First-principles data

The (110) surface plane of Mo (8.9 Å thick layer) was studied in PBE+rVV10L, where its density of states within about 0.2 eV of the Fermi level equals 0.965 states/eV per atom. The (11-20) surface plane of AgIn (P-6m2, #187) (8.1 Å thick layer) was studied in r2SCAN meta-GGA (remark: doubtful), where its density of states within about 0.2 eV of the Fermi level equals 0.250 states/eV per atom. The (001) surface plane of Ca2CuO3 (Immm, #71) (6.0 Å thick layer) was studied in DFT-LDA (remark: doubtful), where its density of states within about 0.2 eV of the Fermi level equals 0.103 states/eV per atom. Within DFT (PBEsol), the (10-11) surface plane of hcp Fe (11.2 Å thick layer) (remark: doubtful) is found to have a density of states within about 0.2 eV of the Fermi level of 1.608 states/eV per atom. A sheet of YTe3 (Cmcm) (2 layers) was studied in rev-vdW-DF2 (remark: doubtful), where its density of states within about 0.2 eV of the Fermi level equals 0.242 states/eV per atom. HfMoCN (P3m1, #156) was studied in DFT (PBEsol), where its density of states within about 0.2 eV of the Fermi level equals 0.358 states/eV per atom and its mean Fermi velocity equals 3.572 10⁵ m/s. Within DFT-LDA, the (11-20) surface plane of PtNiAl3 (P3m1, #156) (4.1 Å thick layer) (remark: doubtful) is found to have a density of states within about 0.2 eV of the Fermi level of 0.519 states/eV per atom. A sheet of HfTaTe4 (P2/m) (2 layers) was studied in rev-vdW-DF2, where its density of states within about 0.2 eV of the Fermi level equals 0.534 states/eV per atom. Within DFT-LDA, the (100) surface plane of orthorhombic NiGe (Pnma, #62) (8.0 Å thick layer) is found to have a density of states within about 0.2 eV of the Fermi level of 0.563 states/eV per atom. Cu3Ti-type Cu3Sn was studied in r2SCAN meta-GGA, where its density of states within about 0.2 eV of the Fermi level equals 0.257 states/eV per atom. In experiments on Cu2MnSn (Heusler, Fm-3m), the ordered moment is 4.1 μB (for Mn). Within DFT (PBEsol), Cu2MnSn (Ama2, #40) (remark: not the ground state) is found to have a density of states within about 0.2 eV of the Fermi level of 0.677 states/eV per atom, a spin polarisation near the Fermi level of -25.60 % and a largest spin moment on one atom of 2.473 μB. The (110) surface of FeAl (Pm-3m) (8.1 Å film) was studied in PBE+rVV10L, where its density of states within about 0.2 eV of the Fermi level equals 0.938 states/eV per atom, its spin polarisation near the Fermi level equals -57.76 % and its largest spin moment on one atom equals 2.098 μB. Within DFT (PBEsol), a (110)-oriented slab of ZrSi2 (approx. thickness 7 Å, Hf instead of the outermost Zr) (remark: doubtful) is found to have a density of states within about 0.2 eV of the Fermi level of 0.390 states/eV per atom. A (010)-oriented slab of PdAuSn8 (~12 Å thick, indexed on the ordered crystal's axes, outermost Sn replaced by In) was studied in r2SCAN meta-GGA (remark: doubtful), where its density of states within about 0.2 eV of the Fermi level equals 0.434 states/eV per atom. The (10-11) surface of GeSb2Se4 (R-3m) (3.5 Å film) was studied in DFT-LDA, where its density of states within about 0.2 eV of the Fermi level equals 0.386 states/eV per atom. The (10-10) surface plane of HfN (P63/mmc, #194) (5.4 Å thick layer) was studied in DFT (PBE), where its density of states within about 0.2 eV of the Fermi level equals 0.329 states/eV per atom. Within DFT-LDA, the (001) surface plane of CaAg (Cmcm, #63) (13.7 Å thick layer) is found to have a density of states within about 0.2 eV of the Fermi level of 0.623 states/eV per atom. A 2D slab of PtTe (R-3m, #166) (2L) was studied in r2SCAN+D3(BJ), where its density of states within about 0.2 eV of the Fermi level equals 0.455 states/eV per atom. Within DFT (PBE), the (110) surface plane of MoGeSi (I4mm, #107) (6.9 Å thick layer) is found to have a density of states within about 0.2 eV of the Fermi level of 0.709 states/eV per atom. The (110) surface of CuZr2 (I4/mmm) (4.5 Å film) was studied in MS2, where its density of states within about 0.2 eV of the Fermi level equals 1.512 states/eV per atom. Within DFT (PBEsol), the (100) surface plane of TiAl (P4/nmm, #129) (5.6 Å thick layer) is found to have a density of states within about 0.2 eV of the Fermi level of 0.963 states/eV per atom. Within DFT (PBEsol), the (010) surface of NbWMo (Fmm2) (11.3 Å film) is found to have a density of states within about 0.2 eV of the Fermi level of 0.751 states/eV per atom. Within AM05, orthorhombic PtGe is found to have a density of states within about 0.2 eV of the Fermi level of 0.239 states/eV per atom. Co5Ge2Si3 (C2/m) was studied in r2SCAN meta-GGA, where its density of states within about 0.2 eV of the Fermi level equals 0.335 states/eV per atom, its spin polarisation near the Fermi level equals -3.55 % and its largest spin moment on one atom equals 0.928 μB.